crystal, system, functional, shortest adsorbate–surface N–Co distance [angstrom]
N2(ads) on clean Co(0001), "molecular adsorbate, areal density 1.19 nm⁻²", RPBE, 1.84